In3GaN3Sb (Cm)
functional: r2SCAN meta-GGA
crystal density: 6.101 g/cc
mean nearest-neighbour (NN) spacing: 2.144 Å
cell parameter a: 13.39 Å
b: 3.400 Å
lattice constant c: 7.188 Å
β (conventional cell): 106.0 deg

ZnN6 (C2), ε_biax = -1.6% in the (001) plane
functional: GGA-PBEsol
lowest Γ-point phonon frequency excluding acoustic modes (imaginary reported as negative): 46.99 cm-1
mean high-frequency relative permittivity: 3.131
mean long-wavelength refractive index: 1.769

LiAgS (Cmme)
functional: GGA-PBEsol
ε_s: 8.9

Al3GaSnSb2Te (Cm)
functional: PBEsol0+SOC
mean atomic volume: 28.9 A^3/atom

Zr2N2O (I4/mmm)
functional: GGA-PBEsol
formation energy per atom: -2.23 eV/atom

Zr2Au4ZnAl (P-3m1)
functional: r²SCAN+rVV10
mean atomic volume: 18.2 A^3/atom

hexagonal diamond Si (P63/mmc), -1.5% biaxial strain in the (0001) plane
functional: r2SCAN meta-GGA
calculated band gap: 0.62 eV
observed: unstrained Si (4H, P63/mmc): optical gap = 1.2 eV (single crystal)

Ga5AlN4P2 (P3m1)
functional: HSE06 hybrid DFT
mean density of states in a window of roughly ±0.4 eV centred on E_F: 0.034 states/eV per atom

CoPtBr6 (R-3)
functional: r2SCAN meta-GGA
total magnetic moment per atom: 0.38 μ_B/atom

LaPd2Al (Pmmn)
functional: N12
formation energy per atom: -0.84 eV/atom

Ga3AlPAs3 (R3m), ε_biax = +2.4% in the (11-20) plane
functional: GFN1-xTB (tight binding)
strain energy: 9.654 meV atom⁻¹
mean in-plane stress σ_∥ (positive = tensile): 2.745 GPa

Mg3Hf3Cu3Zn2In (Imm2)
functional: AM05
remark: doubtful: it includes the strain energy of another functional's geometry
formation energy per atom: -0.10 eV/atom